1. gaseous Ni(O2CH), name: (formato)nickel: binary-encounter-Bethe (BEB) theory on Hartree-Fock orbitals with an ωB97M-V threshold (remark: not checked against measurements; Hartree-Fock's electronic state may differ from DFT's) maximum total electron-impact ionization cross section 7.87 Å², E(σ_max) for electron-impact ionization 111 eV
2. gas-phase dissociation AlMeEt → AlMe + C2H5: PBE0-D3(BJ)//ωB97X-D3(BJ) (remark: not checked against measurements) bond cleavage energy at 0 K 1.71 eV
3. amorphous In-Ga-Zn oxide (In:Ga:Zn = 2:1:1), O atom (bonded to 1 Ga and 3 Zn; 3.37 Å from the defect) at an O vacancy holding two H (charge +2; as one H on metal and a hydroxyl; the missing O was bonded to 1 In, 1 Ga and 2 Zn; nearest metals In at 1.8 Å, Zn at 2.0 Å, Zn at 2.2 Å, Ga at 2.4 Å and Zn at 3.6 Å): DFT (r2SCAN) (remark: such values missed their lab check; a learned potential made the glass) ¹⁷O QCC (C_Q) -2.34 MHz, EFG asymmetry parameter η 0.37
4. ReBr + Br channel of gas-phase ReBr2 dissociation: PBE0-D3(BJ)//ωB97X-D3(BJ) (remark: not checked against measurements; a ground state's spin is unsure) bond cleavage energy at 0 K 4.12 eV
5. zinc-blende gallium(III) arsenide [F-43m], strontium substitutional on gallium: DD-RSH-CAM (remark: a lower state may be missing; this method missed its lab check on levels) E_ZPL (electron capture, initial charge 0) 0.98 eV, relaxation energy E_rel (electron capture, initial charge 0) 0.42 eV, mean phonon energy Eph for capture of an electron by the 0 charge state 17 meV, lower limit of the Huang-Rhys parameter for electron capture at q = 0 25.6, configuration-coordinate crossing-point barrier for electron capture by the 0 charge state 0.19 eV, luminescence band maximum for radiative capture of an electron by the defect with charge 0 0.56 eV
6. V_O–H complex near the a-HfO2/a-InGaZnO4 interface, z = 5.7 Å into amorphous HfO2, with z = 0 at interface 1: hybrid DFT (HSE06) (remark: one site in one model; a lower structure may be missing; not checked against measurements) detachment energy of hydrogen as a free atom, with the charge state staying at +2 0.03 eV
7. amorphous phase of InGaZnO4 (270 K/ps quench), Zn atom (bonded to 4 O; 3.42 Å from the defect) at an O vacancy holding one H (charge -1; as H on metal; the missing O was bonded to 1 In, 1 Ga and 2 Zn; nearest metals Ga at 1.9 Å, Zn at 2.1 Å, In at 2.3 Å, Ga at 2.4 Å and Zn at 2.5 Å): DFT (r2SCAN) (remark: such values missed their lab check; a learned potential made the glass; metals trap two of the electrons, and in HSE06 such forms are almost never as stable as charge +1) ⁶⁷Zn quadrupole coupling constant (C_Q) 38.8 MHz, EFG asymmetry parameter η 0.56
8. H-terminated Si0.5Ge0.5(100)-(2×1) (one H per dimer atom), F atom (bonded to Si of the surface) of reacted NF3 (split into F2N (on Ge) and F (on Si)), coverage 0.82 × 10¹⁴ cm⁻²: r²SCAN+rVV10 (remark: one random arrangement of the alloy; other products may be lower) F–Si bond length to the surface 1.61 Å, z coordinate relative to the highest non-hydrogen atom of the slab without adsorbate 1.0 Å
9. SiH2SiH2(ads) → 2 SiH2(ads) on Mo(111): RPBE//rev-vdW-DF2 (remark: not checked against measurements) reaction energy with each species adsorbed separately -1.25 eV
10. H interstitial in amorphous In-Ga-Zn-O (In:Ga:Zn = 2:3:1), mean of the values at the individual sites: DFT (r2SCAN) (remark: a learned potential made the glass; not checked against measurements; the RPA puts such levels lower in energy) position of the (+1/-1) defect level below the bottom of the conduction band (hydride centres only in the -1 state) -1.01 eV
11. Cs [Im-3m], r2SCAN structure: hybrid DFT (HSE06) ballistic-limit conductance per cross-sectional area, current crossing the (001) plane 0.241 ×10¹⁵ S/m², ballistic-limit conductance per cross-sectional area, current crossing the (110) plane 0.236 ×10¹⁵ S/m², ballistic-limit conductance per cross-sectional area, current crossing the (111) plane 0.243 ×10¹⁵ S/m²
12. a-TiO2 substrate with 4.1 OH per nm² after the Ru(PhEt)(Et-chd) precursor has reacted with a surface O-H group to give bound O-Ru(PhEt)(Et-chd·H), reaction Ru(PhEt)(Et-chd·H)* + H2 → Ru(Et-chd·H)(H2)* + PhEt (with the co-reactant's H-H bond parted), in-plane cell area 1.46 nm², pressure of the gas 10 Pa: transition-state theory on optB88-vdW//r²SCAN+rVV10 (remark: not checked against measurements; a lower path may exist; from a constrained structure, not a true saddle; one patch of a glass that a learned potential made; the precursor's own reaction is doubtful; with estimated vibrations) common logarithm of the net per-site reaction rate in s⁻¹ at 150 °C, competition from other reactions ignored -5.1, common logarithm of the net per-site reaction rate in s⁻¹ at 250 °C, competition from other reactions ignored -2.5, common logarithm of the net per-site reaction rate in s⁻¹ at 350 °C, competition from other reactions ignored -0.9, common logarithm of the net per-site reaction rate in s⁻¹ at 450 °C, competition from other reactions ignored 0.1
13. polar orthorhombic zirconium dioxide, vanadium substitutional on zirconium, growth conditions chosen to minimise the dopant's formation energy, chemical potentials of -4.01 eV (V) and -7.29 eV (Zr) referenced to the elements: r²SCAN with HSE06 band edges (remark: not checked against measurements) formation energy at the VBM for charge state +1 -1.37 eV, formation energy at the VBM for charge state 0 0.87 eV, formation energy at the VBM for charge state -1 3.66 eV, formation energy at the VBM for charge state -2 8.04 eV, midgap formation energy 0.87 eV
14. gas-phase reaction SiEt(OMe)3 → SiEt(OMe)2 + OMe: ωB97M-V//PBE0-D3(BJ) (remark: not checked against measurements) bond dissociation enthalpy at 298 K 510.6 kJ/mol, Gibbs energy change on reaction at 298 K and 1 bar 457 kJ/mol, Gibbs energy change on reaction at 500 K and 1 bar 419 kJ/mol, Gibbs energy change on reaction at 700 K and 1 bar 381 kJ/mol
15. bare W(110), C atom (in C8H8O2Ru; bonded to 2 H and 2 C; one of 2 alike) of reacted tricarbonyl(1,3-cyclohexadiene)ruthenium (split into C8H8O2Ru (on W) and CO (on W)), coverage 0.88 per nm²: PBEsol ΔSCF on r²SCAN+rVV10 geometries (remark: not checked against measurements; other products may be lower; a charge-transfer final state, so the main line may lie higher) core-level C 1s binding-energy shift (relative to C bonded to 2 H and 2 C in gaseous Ru(chd)(CO)3, after adding the adsorbate-free surface's work function) -1.18 eV
16. amorphous MoO3, OH coverage 4.1 nm⁻² (native MoOx model), reaction O-[C6H11]* + MoCl5 → O-MoCl4* + [C6H11]Cl at a full inhibitor layer of 3-hexyne (bound by hexyne + H* → C6H11*; 2.7 per nm²), in-plane cell area 1.46 nm², pressure of the gas 10 Pa: transition-state theory on rev-vdW-DF2//r²SCAN+rVV10 (remark: not checked against measurements; a structure isn't fully relaxed; from a constrained structure, not a true saddle; one patch of a glass that a learned potential made; with estimated vibrations) lg(k/s⁻¹) for the reaction starting from the adsorbed state, 400 °C -8.7
17. amorphous Ga-Zn mixed oxide with a molar Ga-to-Zn ratio of 1:1, Ga atom (neighbours O at 1.82, 1.92 and 1.92 Å; nearest metal Zn at 3.06 Å; 1.77 Å from the defect) with the most spin in its sphere at an O vacancy (charge +1; the missing O was bonded to 2 Ga and 1 Zn; nearest metals Ga at 1.8 Å, Zn at 2.2 Å, Ga at 2.9 Å, Zn at 2.9 Å and Ga at 3.2 Å): DFT (r2SCAN) (remark: not checked against measurements; a learned potential made the glass; this method's Ga and In couplings were 30 to 70% too small in two measured radicals; the isotropic part lacks core polarization; this form is never the stable one in HSE06) isotropic hyperfine parameter for ⁶⁹Ga 2683 MHz, smallest-magnitude principal value of the ⁶⁹Ga hyperfine tensor 2606 MHz, intermediate-magnitude principal component of the gallium-69 hyperfine interaction 2607 MHz, gallium-69 principal hyperfine parameter A of largest magnitude 2835 MHz
18. tungsten(VI) oxide [P2_1/c], molybdenum substitutional on tungsten: DD-RSH-CAM shortest Mo–O bond length, q = +2 1.71 Å, distance of the Mo atom from the lattice site, charge +2 0.44 Å, shortest Mo–O bond length, q = 0 1.70 Å, distance of the Mo atom from the lattice site, charge 0 0.03 Å, shortest Mo–O bond length, q = -1 1.69 Å, distance of the Mo atom from the lattice site, charge -1 0.07 Å
19. InMe3 adsorbed on amorphous SiO2 with 4.1 OH per nm², coverage 0.69 per nm², intact: r²SCAN+rVV10 (remark: one small patch, and a learned potential made the glass; the surface is metastable, as it has a lower form) shortest interfacial In-O bond, adsorbate In to substrate O 2.48 Å, maximum change in In–C bond length upon adsorption 0.016 Å
20. aluminum [Fm-3m], cleavage along a (111) plane doped with Ag at Al sites, 1 Ag per 4 primitive in-plane unit cells (planar density 3.63 × 10¹⁴ cm⁻²), electrically neutral cell, fracture plane between layers initially 2.30 Å apart: RPBE on rescaled r²SCAN geometries (remark: not checked against measurements) ideal work of separation to form two relaxed surfaces 1.333 J/m2
21. gas-phase dissociation SnMe3(CF3)⁺ → SnMe3 + CF3⁺: ωB97M-V//ωB97X-D3(BJ) (remark: not checked against measurements) dissociation energy at 0 K 2.97 eV
22. bare Ru(0001), reaction Hf(NMe2)4 → C8H23HfN4* + H* (by C-H scission; Hf(NMe2)4 = tetrakis(dimethylamido)hafnium) at a full inhibitor layer of butanal (bound by butanal → C4H7O* + ½ H2; 3.8 per nm²), 1.57 nm² cell, gas at 10 Pa: transition-state theory on rev-vdW-DF2//r²SCAN+rVV10 (remark: not checked against measurements; a product has no bond to the surface, and might desorb; assumes that the H is carried off; with estimated vibrations) common logarithm of the net per-site reaction rate in s⁻¹ at 150 °C, competition from other reactions ignored -13.8, common logarithm of the net per-site reaction rate in s⁻¹ at 250 °C, competition from other reactions ignored -12.5, common logarithm of the net per-site reaction rate in s⁻¹ at 350 °C, competition from other reactions ignored -11.5
23. the gas-phase dissociative electron attachment e⁻ + GaMe(CF3) → GaMe + CF3⁻: ωB97M-V//ωB97X-D3(BJ) (remark: not checked against measurements) thermochemical threshold at 0 K -0.39 eV
24. dissociative (e,2e) reaction of gas-phase BH2I leading to neutral BH2 and the I⁺ ion: CCSD(T)//ωB97X-D3(BJ) (remark: not checked against measurements) thermochemical threshold at 0 K 13.91 eV
25. gaseous Zr(OMe)4, name: tetramethoxozirconium: ωB97M-V//ωB97X-D3(BJ) (remark: not checked against measurements) IE_v 9.69 eV, IE_ad 9.00 eV
26. gas-phase dissociative ionization e⁻ + GaHEt2 → GaEt2⁺ + H + 2 e⁻: r²SCAN-D4//ωB97X-D3(BJ) (remark: not checked against measurements) thermochemical threshold at 0 K 9.14 eV
27. amorphous In-Ga-Zn oxide (In:Ga:Zn = 2:1:2), O atom (neighbours Zn at 1.97 Å (which has 4 O), Ga at 2.02 Å (5 O), In at 2.13 Å (5 O), In at 2.17 Å (4 O); 3.69 Å from the defect) at an O vacancy (charge +1; the missing O was bonded to 2 In and 2 Zn; nearest metals In at 2.3 Å, In at 2.3 Å, Zn at 2.7 Å, Zn at 3.1 Å and In at 3.7 Å): HSE06 on r²SCAN geometries (remark: not checked against measurements; a learned potential made the glass; it may ionize in a larger cell; this form is never the stable one in HSE06) ¹⁷O Fermi contact term -54.5 MHz, ¹⁷O HFC tensor principal value of least magnitude -48.4 MHz, ¹⁷O HFC tensor principal value of intermediate magnitude -48.5 MHz, principal ¹⁷O HFCC (largest in magnitude) -66.7 MHz
28. reaction MoH* → Mo* + H* on Mo/N-terminated β-Mo2N(001): optB88-vdW//rev-vdW-DF2 (remark: this method puts whole depositions too far uphill) reaction energy with each species adsorbed separately 0.23 eV
29. amorphous SiBCN containing 8 atomic percent hydrogen (modeled as Si28B24N54C8H10), reaction Si-N + NH3 → Si-NH2 + H-N of one molecule with one Si-N bond, at one 1.84 Å bond selected for low transition-state and product energies, attacked Si coordinated by 4 N, leaving N by 3 Si, Si–N–Si angles of 108° and 129° to the breaking bond: PBE0-D3(BJ) on r²SCAN+rVV10 geometries (remark: barely checked against measurements; the glass is a bond-switching model; this glass's gap and easiest reactions may be those of defects; probably about 0.2 eV too low, to judge by coupled cluster on molecules) saddle-point energy (isolated molecule + pristine glass taken as zero) -0.74 eV, activation energy relative to the molecule's lowest-energy state next to the bond 0.64 eV
30. splitting of the Si–O linkage of Si(OSiH3)2(NH2)-OSiH3 (a molecular model of silicon oxynitride) by the HF2⁻ anion in aqueous media, extra explicit waters: 3, etchant: 1 M, mechanism: associative: ωB97M-V/SMD//B3LYP-D4 (remark: this method missed its lab check; probably overstates the barrier, as another protonated group would leave first) gas-phase electronic contribution to ΔG‡ at 25 °C 50.8 kJ/mol, continuum solvation term of the activation Gibbs energy ΔG‡ at 25 °C 23.2 kJ/mol, contribution of the zero-point energy change to the free energy of activation at 25 °C -2.9 kJ/mol, thermal enthalpy contribution to the Gibbs free energy of activation at 25 °C -2.3 kJ/mol, entropic barrier −TΔS‡ at 25 °C 5.0 kJ/mol
31. La,F-codoped monoclinic HfO2 (P21/c) with La on 3.12% of cation sites and F on 1.56% of anion sites, no applied stress, one SQS realization with cell contents Hf31LaO63F: DFT (PBEsol) tr(ε^S)/3 (static, relative) 18.5, lowest principal static dielectric constant at constant strain 15.2, middle eigenvalue of the static dielectric tensor at fixed strain 19.2, largest principal static εr at constant strain 21.0
32. zirconium mononitride [Fm-3m], nickel interstitial: RPBE on r²SCAN geometries (remark: not checked against measurements) impurity formation energy of Ni with μ_Ni = E_bulk(Ni) 5.71 eV